1. orthorhombic Al<sub>3</sub>InP<sub>3</sub>As (No. 25), neutral P-site vacancy (site 3 of 3), 64-atom supercell, referenced to the pure elements: r2SCAN formation energy 4.85 eV
2. orthorhombic Mg<sub>2</sub>SrO<sub>3</sub> (No. 71): SCAN+rVV10 (remark: doubtful: it includes the strain energy of another functional's geometry) formation energy -3.04 eV per atom
3. trigonal MoW<sub>2</sub>TaP<sub>4</sub> (No. 156), Sb dopant on a P site (next to 3 Mo and 3 W), substituted fraction x = 1/16: r2SCAN density of states within about 0.4 eV of the Fermi level 0.406 states/eV per atom
4. tetragonal Cr<sub>3</sub>Mo<sub>4</sub> (No. 139), (100) face, 4.5 Å thick film: PBEsol work function 4.10 eV